With RPBE, we obtain for TaN [P-62m] (ε-phase structure, in tension along [0001], other stresses relaxed) a true tensile stress at 15% strain of 51.1 GPa and a true tensile stress at 17.5% strain of 55.3 GPa.
With RPBE, we obtain for Ge3 N4 [#176] (β-Si3N4-type phase, tensile loading in the [0001] direction, all other stresses zero) a true tensile stress at 1% strain of 3.32 GPa, a true tensile stress at 2.5% strain of 7.86 GPa, a true tensile stress at 5% strain of 14.6 GPa, a true tensile stress at 7.5% strain of 20.0 GPa, a true tensile stress at 10% strain of 24.2 GPa and a true tensile stress at 12.5% strain of 27.3 GPa.
With RPBE, we obtain for In1 N1 [#186] (WZ, [2-1-10] tension, other σ_ij = 0) a true tensile stress at 1% strain of 1.43 GPa, a true tensile stress at 2.5% strain of 3.47 GPa, a true tensile stress at 5% strain of 6.67 GPa, a true tensile stress at 7.5% strain of 9.58 GPa, a true tensile stress at 10% strain of 12.1 GPa and a true tensile stress at 12.5% strain of 14.3 GPa.
Calculations on Si [P63/mmc] (hexagonal-diamond structure, in tension along [0001], other stresses relaxed) with r2SCAN meta-GGA yield a true tensile stress at 15% strain of 21.1 GPa, a true tensile stress at 17.5% strain of 21.4 GPa, a true tensile stress at 20% strain of 21.2 GPa and a true tensile stress at 22.5% strain of 20.2 GPa.
With RPBE, we obtain for an ordered alloy with Zr on 1 of 16 W sites in W [#229] (W15Zr (Pm-3m), neutral cell, [100] uniaxial tension with lateral and shear stresses relaxed) a true tensile stress at 15% strain of 26.4 GPa and a true tensile stress at 17.5% strain of 25.9 GPa.
Calculations on Ba1 F2 [#225] (cubic fluorite phase, [100] tensile loading, zero lateral and shear stresses) with RPBE (remark: past the first instability in r2SCAN) yield a true tensile stress at 32.5% strain of 19.4 GPa, a true tensile stress at 35% strain of 20.1 GPa, a true tensile stress at 37.5% strain of 20.8 GPa, a true tensile stress at 40% strain of 21.3 GPa, a true tensile stress at 42.5% strain of 21.7 GPa and a true tensile stress at 45% strain of 21.9 GPa.
Calculations on an ordered alloy with Os on 1 of 16 Cu sites in Cu [#225] (neutral Im-3m Cu15Os cell, [110] uniaxial tensile loading, all other stresses relaxed to zero) with RPBE yield a true tensile stress at 1% strain of 1.19 GPa, a true tensile stress at 2.5% strain of 2.60 GPa, a true tensile stress at 5% strain of 4.04 GPa, a true tensile stress at 6.2% strain of 4.36 GPa, a true tensile stress at 7.5% strain of 4.43 GPa and a true tensile stress at 8.1% strain of 4.35 GPa.
With r2SCAN meta-GGA, we obtain for SnO2 [P42/mnm] (rutile-type structure, in tension along [110], other stresses relaxed) (remark: past the first instability in r2SCAN) a true tensile stress at 10% strain of 23.9 GPa, a true tensile stress at 12.5% strain of 25.9 GPa, a true tensile stress at 15% strain of 26.6 GPa, a true tensile stress at 17.5% strain of 26.1 GPa and a true tensile stress at 20% strain of 25.1 GPa.
Calculations on Te1 Zn1 [#216] (stretched along [111], otherwise unconstrained) with r2SCAN meta-GGA yield a true tensile stress at 13.5% strain of 7.71 GPa, a true tensile stress at 15% strain of 7.62 GPa and a true tensile stress at 17.5% strain of 6.27 GPa.
Calculations on Hf1 Si2 [#63] (C49 (axes c < a < b), relaxed uniaxial tension in the [100] direction) with RPBE yield a true tensile stress at 1% strain of 1.75 GPa, a true tensile stress at 2.5% strain of 4.28 GPa, a true tensile stress at 5% strain of 8.19 GPa, a true tensile stress at 7.5% strain of 11.5 GPa and a true tensile stress at 10% strain of 14.3 GPa.
Calculations on an ordered alloy with Pd on 1 of 16 Ru sites in Ru [P63/mmc] (neutral Ru15Pd cell of symmetry P-6m2, in tension along [0001], other stresses relaxed) with r2SCAN meta-GGA (remark: run without spin, though a magnetic state lies lower at the highest stress) yield a true tensile stress at 12.5% strain of 35.7 GPa, a true tensile stress at 15% strain of 35.3 GPa and a true tensile stress at 17.5% strain of 34.6 GPa.
With r2SCAN meta-GGA, we obtain for Si2 Ti1 [#180] (C40 phase, under uniaxial tensile stress along [0001]) a true tensile stress at 1% strain of 3.93 GPa, a true tensile stress at 2.5% strain of 9.39 GPa, a true tensile stress at 5% strain of 17.2 GPa, a true tensile stress at 7.5% strain of 23.5 GPa and a true tensile stress at 10% strain of 28.2 GPa.
Calculations on La2 O3 [#164] (A-type structure, uniaxial tension along [2-1-10], all other stress components relaxed) with RPBE (remark: past the first instability in r2SCAN) yield a true tensile stress at 22.5% strain of 10.8 GPa, a true tensile stress at 25% strain of 11.2 GPa, a true tensile stress at 27.5% strain of 11.5 GPa, a true tensile stress at 30% strain of 11.5 GPa and a true tensile stress at 32.5% strain of 11.2 GPa.
Calculations on Be1 Cu1 [#221] (stretched along [111], otherwise unconstrained) with DFT (PBEsol) yield a true tensile stress at 1% strain of 3.05 GPa, a true tensile stress at 2.5% strain of 7.10 GPa, a true tensile stress at 5% strain of 12.8 GPa, a true tensile stress at 7.5% strain of 17.1 GPa and a true tensile stress at 10% strain of 20.4 GPa.
With DFT (PBEsol), we obtain for HfB2 [P6/mmm] (AlB2-type structure, in tension along [10-10], other stresses relaxed) a true tensile stress at 15% strain of 37.2 GPa.
With r2SCAN meta-GGA, we obtain for Re [#194] (stretched along [10-10], otherwise unconstrained) (remark: in r2SCAN the structure is unstable, or nearly so, even before it's strained) a true tensile stress at 1% strain of 4.65 GPa, a true tensile stress at 2.5% strain of 11.0 GPa, a true tensile stress at 5% strain of 19.9 GPa, a true tensile stress at 7.5% strain of 26.3 GPa, a true tensile stress at 10% strain of 31.8 GPa and a true tensile stress at 12.5% strain of 36.8 GPa.
Calculations on Cl1 Na1 [#225] (stretched along [111], otherwise unconstrained) with DFT (PBEsol) (remark: past the first instability in r2SCAN) yield a true tensile stress at 37.5% strain of 11.2 GPa, a true tensile stress at 40% strain of 11.5 GPa, a true tensile stress at 42.5% strain of 11.8 GPa, a true tensile stress at 45% strain of 12.0 GPa, a true tensile stress at 47.5% strain of 12.2 GPa and a true tensile stress at 50% strain of 12.2 GPa.
With r2SCAN meta-GGA, we obtain for Cd1 Se1 [#186] (WZ, [2-1-10] tension, other σ_ij = 0) a true tensile stress at 15% strain of 4.55 GPa, a true tensile stress at 17.5% strain of 4.89 GPa, a true tensile stress at 20% strain of 5.10 GPa, a true tensile stress at 21.4% strain of 5.14 GPa, a true tensile stress at 22% strain of 5.16 GPa and a true tensile stress at 22.5% strain of 5.11 GPa.
Calculations on Si2 Ta1 [#180] (C40 phase, under uniaxial tensile stress along [0001]) with DFT (PBEsol) yield a true tensile stress at 1% strain of 4.16 GPa, a true tensile stress at 2.5% strain of 9.75 GPa, a true tensile stress at 5% strain of 17.3 GPa, a true tensile stress at 7.5% strain of 23.2 GPa, a true tensile stress at 10% strain of 28.4 GPa and a true tensile stress at 12.5% strain of 32.6 GPa.
Calculations on S1 Zn1 [#186] (WZ, [0001] tension, other σ_ij = 0) with r2SCAN meta-GGA yield a true tensile stress at 1% strain of 1.35 GPa, a true tensile stress at 2.5% strain of 3.27 GPa, a true tensile stress at 5% strain of 6.35 GPa, a true tensile stress at 7.5% strain of 9.10 GPa, a true tensile stress at 10% strain of 11.4 GPa and a true tensile stress at 12.5% strain of 12.9 GPa.
With r2SCAN meta-GGA, we obtain for Mo1 Si2 [#180] (C40 phase, under uniaxial tensile stress along [10-10]) (remark: treated as a metal, though r2SCAN gives it a small gap) a true tensile stress at 1% strain of 3.82 GPa, a true tensile stress at 2.5% strain of 8.93 GPa, a true tensile stress at 5% strain of 15.6 GPa, a true tensile stress at 7.5% strain of 20.5 GPa, a true tensile stress at 10% strain of 23.8 GPa and a true tensile stress at 12.5% strain of 25.6 GPa.
Calculations on Al3Sc [Pm-3m] (L12 structure, under a constant hydrostatic pressure of 8 GPa, in tension along [100], other stresses relaxed, stress and strain counted from the hydrostatic state) with RPBE (remark: past the first instability in r2SCAN) yield a true tensile stress at 17.5% strain of 19.4 GPa, a true tensile stress at 20% strain of 20.7 GPa, a true tensile stress at 22.5% strain of 21.8 GPa, a true tensile stress at 25% strain of 22.7 GPa, a true tensile stress at 27.5% strain of 23.2 GPa and a true tensile stress at 30% strain of 23.4 GPa.
Calculations on Au1 Sn1 [#194] (NiAs prototype, [0001] tensile loading, all other stresses zero) with r2SCAN meta-GGA yield a true tensile stress at 10% strain of 3.70 GPa.
With RPBE, we obtain for V [#229] (stretched along [100], otherwise unconstrained) (remark: past the first instability in r2SCAN) a true tensile stress at 20% strain of 15.5 GPa.
Calculations on an ordered alloy with Be on 1 of 16 Ge sites in Ge [Fd-3m] (neutral Ge15Be cell of symmetry R3m, in tension along [111], other stresses relaxed) with r2SCAN meta-GGA yield a true tensile stress at 15% strain of 14.0 GPa, a true tensile stress at 17.5% strain of 15.1 GPa, a true tensile stress at 20% strain of 15.8 GPa, a true tensile stress at 21.1% strain of 15.8 GPa, a true tensile stress at 22.5% strain of 15.7 GPa and a true tensile stress at 25% strain of 8.21 GPa.
Calculations on Si2 Zr1 [#63] (C49 (axes c < a < b), relaxed uniaxial tension in the [100] direction) with DFT (PBEsol) yield a true tensile stress at 1% strain of 1.94 GPa, a true tensile stress at 2.5% strain of 4.69 GPa, a true tensile stress at 5% strain of 9.04 GPa and a true tensile stress at 7.5% strain of 12.9 GPa.
With r2SCAN meta-GGA, we obtain for WC [P-6m2] (WC-type structure, under a constant hydrostatic pressure of 4 GPa, in tension along [0001], other stresses relaxed, stress and strain counted from the hydrostatic state) (remark: past the first instability in r2SCAN) a true tensile stress at 30% strain of 115.2 GPa, a true tensile stress at 32.5% strain of 113.7 GPa and a true tensile stress at 35% strain of 110.7 GPa.
With DFT (PBEsol), we obtain for Al2 Pt1 [#225] (fluorite structure, [111] tension at a constant hydrostatic pressure of 4 GPa, other stress components relaxed, stress and strain relative to the hydrostatic state) (remark: past the first instability in r2SCAN) a true tensile stress at 15% strain of 13.5 GPa, a true tensile stress at 17.5% strain of 14.7 GPa, a true tensile stress at 20% strain of 15.7 GPa, a true tensile stress at 22.5% strain of 17.0 GPa, a true tensile stress at 25% strain of 18.3 GPa and a true tensile stress at 27.5% strain of 19.2 GPa.
With DFT (PBEsol), we obtain for an ordered alloy with Al on 1 of 8 Ti sites in N1 Ti1 [#225] (neutral Ti7AlN8 cell of symmetry Fm-3m, in tension along [100], other stresses relaxed) a true tensile stress at 15% strain of 34.5 GPa, a true tensile stress at 17.5% strain of 33.9 GPa and a true tensile stress at 20% strain of 32.7 GPa.
Calculations on an ordered alloy with Cr on 1 of 16 Mo sites in Mo [#229] (Mo15Cr (Pm-3m), neutral cell, [100] uniaxial tension with lateral and shear stresses relaxed) with DFT (PBEsol) yield a true tensile stress at 12.5% strain of 28.7 GPa, a true tensile stress at 13.8% strain of 27.8 GPa and a true tensile stress at 15% strain of 26.4 GPa.
Calculations on Pt [#225] (stretched along [100], otherwise unconstrained) with RPBE (remark: sensitive to the electronic smearing; past the first instability in r2SCAN) yield a true tensile stress at 22.5% strain of 23.7 GPa, a true tensile stress at 25% strain of 24.4 GPa, a true tensile stress at 27.5% strain of 24.9 GPa, a true tensile stress at 30% strain of 25.0 GPa, a true tensile stress at 32.5% strain of 24.9 GPa and a true tensile stress at 35% strain of 24.7 GPa.
With DFT (PBEsol), we obtain for AlAs [F-43m] (in uniaxial strain normal to (110), lateral lattice held) a true tensile stress at 1.2% strain of 1.55 GPa, a true tensile stress at 3% strain of 3.73 GPa, a true tensile stress at 6% strain of 6.91 GPa, a true tensile stress at 9% strain of 9.58 GPa, a true tensile stress at 12% strain of 11.7 GPa and a true tensile stress at 15% strain of 13.4 GPa.